DFT results

We ran r²SCAN on ScCoPt5Sn (space group P4/mmm) and found that its density is 15.96 g cm⁻³, its cohesion energy is 5.76 eV per atom and its total density of states (TDOS) at EF is 0.36 per eV per atom. When TiNF (space group Pmmn) is calculated with vdW-DF-cx, the density is 3.78 g cm⁻³ and the decomposition energy ΔEd (compound minus competing phases) is 84 meV atom⁻¹. We ran r2SCAN+rVV10 on InAlAs2 (space group R3m) and found that its density is 4.79 g cm⁻³, its decomposition energy ΔEd (compound minus competing phases) is 25 meV atom⁻¹ and its cohesion energy is 3.59 eV per atom. We ran r2SCAN+rVV10 on Ni2Pd4AgAu3 (space group Pmma) and found that its density is 13.92 g cm⁻³, its decomposition energy ΔEd (compound minus competing phases) is 29 meV atom⁻¹, its cohesion energy is 4.28 eV per atom and its total density of states (TDOS) at EF is 0.49 per eV per atom. We ran r2SCAN+rVV10 on Ca2C3 (space group C2/m) and found that its density is 2.67 g cm⁻³, its decomposition energy ΔEd (compound minus competing phases) is -163 meV atom⁻¹ and its cohesion energy is 5.81 eV per atom. We ran r2SCAN+rVV10 on PdPtTe3 (space group P2_1/m) and found that its density is 9.52 g cm⁻³, its decomposition energy ΔEd (compound minus competing phases) is 43 meV atom⁻¹, its cohesion energy is 3.98 eV per atom and its total density of states (TDOS) at EF is 0.41 per eV per atom. We ran r²SCAN on Fe2Ir3 (space group R-3m) and found that its density is 16.92 g cm⁻³, its decomposition energy ΔEd (compound minus competing phases) is 88 meV atom⁻¹, its cohesion energy is 6.22 eV per atom and its total density of states (TDOS) at EF is 0.88 per eV per atom. When VNiPt2 (space group I4/mmm) is calculated with r²SCAN, the density is 15.37 g cm⁻³, the decomposition energy ΔEd (compound minus competing phases) is -33 meV atom⁻¹, the cohesion energy is 5.67 eV per atom and the total density of states (TDOS) at EF is 0.79 per eV per atom. We ran r²SCAN on ZrCo4B4 (space group P4_2/n) (nonmagnetic calculation) and found that its density is 7.50 g cm⁻³, its cohesion energy is 5.92 eV per atom and its total density of states (TDOS) at EF is 0.311 per eV per atom. We ran r²SCAN on ErRh3Si2 (space group Cccm) and found that its density is 9.47 g cm⁻³ and its total density of states (TDOS) at EF is 0.207 per eV per atom. We ran r2SCAN+U on Na2WO4 (space group Fd-3m) and found that its density is 5.19 g cm⁻³ and its decomposition energy ΔEd (compound minus competing phases) is -71 meV atom⁻¹. When ordered Sn0.5Ge0.5 (space group F-43m) is calculated with r²SCAN, the density is 5.52 g cm⁻³, the cohesion energy is 3.54 eV per atom and the total density of states (TDOS) at EF is 0.00 per eV per atom. When K5In4I9 (space group I4/mmm) is calculated with r2SCAN+rVV10, the density is 3.95 g cm⁻³, the decomposition energy ΔEd (compound minus competing phases) is 28 meV atom⁻¹ and the cohesion energy is 2.72 eV per atom. When ordered Mg0.75Cd0.25O (space group I4/mmm) is calculated with r²SCAN, the density is 4.97 g cm⁻³, the decomposition energy ΔEd (compound minus competing phases) is 105 meV atom⁻¹ and the cohesion energy is 4.64 eV per atom. When Na3Pt (space group P63/mmc) is calculated with r2SCAN+rVV10, the density is 4.72 g cm⁻³, the decomposition energy ΔEd (compound minus competing phases) is 114 meV atom⁻¹, the cohesion energy is 2.41 eV per atom and the total density of states (TDOS) at EF is 0.37 per eV per atom. We ran r2SCAN+rVV10 on Ga11AlO18 (space group P3) and found that its density is 6.32 g cm⁻³, its decomposition energy ΔEd (compound minus competing phases) is 9 meV atom⁻¹ and its cohesion energy is 5.19 eV per atom. We ran r²SCAN on MoAl3 (space group Immm) and found that its density is 4.91 g cm⁻³, its decomposition energy ΔEd (compound minus competing phases) is 44 meV atom⁻¹, its cohesion energy is 4.41 eV per atom and its total density of states (TDOS) at EF is 0.33 per eV per atom. When ZrNTe (space group R-3m) is calculated with r²SCAN, the density is 6.04 g cm⁻³, the decomposition energy ΔEd (compound minus competing phases) is 51 meV atom⁻¹, the cohesion energy is 5.57 eV per atom and the total density of states (TDOS) at EF is 0.41 per eV per atom. We ran r2SCAN+rVV10 on CuHg2InSe4 (space group Cm) and found that its density is 7.03 g cm⁻³, its decomposition energy ΔEd (compound minus competing phases) is 32 meV atom⁻¹, its cohesion energy is 2.75 eV per atom and its total density of states (TDOS) at EF is 0.01 per eV per atom. When CsAgHfTe3 (space group Cmcm) is calculated with r2SCAN+rVV10, the density is 6.76 g cm⁻³, the decomposition energy ΔEd (compound minus competing phases) is 38 meV atom⁻¹ and the cohesion energy is 3.92 eV per atom. We ran r²SCAN on Ti4NiAg5 (space group P4/mmm) and found that its density is 7.99 g cm⁻³, its decomposition energy ΔEd (compound minus competing phases) is 11 meV atom⁻¹, its cohesion energy is 3.88 eV per atom and its total density of states (TDOS) at EF is 0.37 per eV per atom. We ran r²SCAN on HgAl4O7 (space group C2/c) and found that its density is 4.68 g cm⁻³, its decomposition energy ΔEd (compound minus competing phases) is 65 meV atom⁻¹ and its cohesion energy is 5.65 eV per atom. When Ba2CdN2 (space group I4/mmm) is calculated with r²SCAN, the density is 5.73 g cm⁻³, the decomposition energy ΔEd (compound minus competing phases) is 136 meV atom⁻¹ and the cohesion energy is 3.38 eV per atom. When SrFeIr3In2Ge4 (space group Cm) is calculated with r²SCAN, the density is 9.89 g cm⁻³, the decomposition energy ΔEd (compound minus competing phases) is 55 meV atom⁻¹ and the cohesion energy is 4.79 eV per atom. We ran r2SCAN+rVV10 on (NH4)2C4O4 (space group C2/m) and found that its density is 1.52 g cm⁻³, its decomposition energy ΔEd (compound minus competing phases) is 181 meV atom⁻¹ and its cohesion energy is 4.50 eV per atom. When Li15CuNb2O15 (space group C2/m) is calculated with r²SCAN, the density is 3.21 g cm⁻³ and the cohesion energy is 4.62 eV per atom. We ran LDA on Sc5Ti4N7 (space group C2/m) and found that its density is 4.67 g cm⁻³, its decomposition energy ΔEd (compound minus competing phases) is 10 meV atom⁻¹ and its total density of states (TDOS) at EF is 0.37 per eV per atom. When Sr2CdF6 (space group I4/mmm) is calculated with r2SCAN+rVV10, the density is 4.98 g cm⁻³, the decomposition energy ΔEd (compound minus competing phases) is 22 meV atom⁻¹ and the cohesion energy is 4.85 eV per atom. We ran r²SCAN on CdSb2O4 (space group P4_2/mbc) and found that its density is 5.58 g cm⁻³, its decomposition energy ΔEd (compound minus competing phases) is 5 meV atom⁻¹ and its cohesion energy is 3.85 eV per atom. We ran r2SCAN+rVV10 on Sb4Te3Se6 (space group P-3m1) and found that its density is 5.54 g cm⁻³, its decomposition energy ΔEd (compound minus competing phases) is 59 meV atom⁻¹ and its cohesion energy is 2.85 eV per atom. In the lab, MnO (Fm-3m) shows a density of 5.39 g/cm³ (single crystal, 298 K). We ran r2SCAN+U on wurtzite MnO (space group P63mc) and found that its density is 4.43 g cm⁻³ and its decomposition energy ΔEd (compound minus competing phases) is -57 meV atom⁻¹. When NiTc2O8 (space group P-3c1) is calculated with r2SCAN+U, the density is 3.67 g cm⁻³ and the decomposition energy ΔEd (compound minus competing phases) is -107 meV atom⁻¹.